Calculated properties

α-cristobalite SiO2(101) slab with single (Q3) silanols at a coverage of 4.9 nm⁻², C atom (in C13H17HfO; bonded to 3 C and Hf; one of 2 alike) of the adsorbed product of the step O-H* + Hf(MeCp)2Me(OMe) → O-Hf(MeCp)2(OMe)* + CH4, surface concentration Γ = 0.61 nm⁻² by r2SCAN+rVV10 (remark: the product may have lower forms) => smallest bonded C–C distance 1.41 angstrom, largest bond length d(C–C) 1.49 angstrom, d(C–Hf) 2.55 angstrom, height above the topmost non-hydrogen atom of the adsorbate-free surface 2.6 angstrom
tetragonal (P42/nmc) ZrO2, clamped to the polar phase's (001) plane at 0% biaxial strain, in its own lowest orientation by r2SCAN+rVV10 (remark: not checked against measurements) => shortest pseudocubic lattice parameter 5.061 angstrom, intermediate-length cell edge in the pseudocubic setting 5.078 angstrom, longest pseudocubic lattice constant 5.271 angstrom
the gas-phase abstraction Ru(PhEt)(chd) + CH3 → Ru(cyclo[C(CH2CH2)CHCHCHCHCH])(chd) + CH4, PhEt: ethylbenzene, chd: 1,3-cyclohexadiene by transition-state theory with Eckart tunneling on ωB97M-V//ωB97X-D3(BJ) (remark: not checked against measurements) => log10 k at 100 °C (high-pressure limit, k in cm³ molecule⁻¹ s⁻¹) -20.1, log10 k at 200 °C (high-pressure limit, k in cm³ molecule⁻¹ s⁻¹) -18.9, log10 k at 300 °C (high-pressure limit, k in cm³ molecule⁻¹ s⁻¹) -18.0, log10 k at 400 °C (high-pressure limit, k in cm³ molecule⁻¹ s⁻¹) -17.3
tetragonal (P42/nmc) HfO2 with N on 1.56% of the anion sites and F on 1.56% of the anion sites, σ = 0, Hf32O62NF supercell by DFT (LDA) (remark: not checked against measurements) => tr(ε_∞)/3 5.24